Simulation summary

Task: estimate the r2SCAN+rVV10 result for an O atom (bonded to Ru) of intact adsorbed RuO4 on clean (0001) surface of ruthenium (θ = 0.99 nm⁻²) (remark: partly dissociated, with a bond stretched by over 18%; at best metastable, as a reacted form is lower).
Answer: d(O–Ru) 1.67 Å and perpendicular height above the outermost heavy atom of the adsorbate-free substrate 3.4 Å